bare Ru(0001) slab, reaction C7H18NSi* → CH2* + C6H16NSi* at a full inhibitor layer of (diethylamino)trimethylsilane (bound by SiMe3(NEt2) → SiC7H18N* + ½ H2; 1.9 per nm²), 1.57 nm² cell by r2SCAN+rVV10 -> Bader charge of the reacting Ru atom at the transition state 0.10 e, Bader charge of the reacting Si atom at the transition state 2.66 e, Bader charge of the reacting C atom at the transition state -0.90 e, Bader charge of the reacting N atom at the transition state -1.40 e